Formula, Symmetry, System, Theory, Theoretical band gap [eV], lab value
Mg2HfPO6, R3, -, r2SCAN, 0.00, -
Zn2Cd2SeTe3, Amm2, -, PBEsol, 0.43, -
Ti3MoC4, I4/mmm, -, HSE06, 0.00, -
rhombohedral Al4C3, -, +2.4% shear strain between [1-100] and [11-20], HSE06, 1.98, unstrained Al4C3 (R-3m): band gap 3.0 eV (approximate value)
LaGeBi2, P4/mmm, -, PBEsol, 0.00, -
HgZn2SeTe2, C222, -, r²SCAN+SOC, 0.00, -
cubic TiS2, -, +1% biaxial strain in the (110) plane, GFN1-xTB (tight binding), 0.25, "unstrained TiS2 (C6, P-3m1): optical gap 0.7 eV (298 K, Ti1+xS2, x near 0)"
Cu2CdGeSe2Te2, Fmm2, -, HSE06, 0.59, -
WPtGe, Pnma, -, PBEsol, 0.00, -
Fe5Ru4Si3, Imm2, on the lattice of Fe5Co4Si3, HSE06, 0.00, -
Zn4P6N12S, I-43m, -, LDA, 4.14, -
YGeSi, Cmcm, -, WC, 0.00, -